Simulation summary

Compound, Symmetry, Case, Theory, Result
rhombohedral lutetium scandium oxide Lu3ScO6, No. 148, scandium self-interstitial, r2SCAN with HSE06 band edges, 300 K emission peak width (FWHM) for capture of a VBM hole by the +2 charge state 0.66 eV
tetragonal zinc beryllium selenide ZnBeSe2, No. 122, zinc vacancy, r2SCAN with HSE06 band edges, PL band width W(300 K) for electron capture by the -1 state 0.36 eV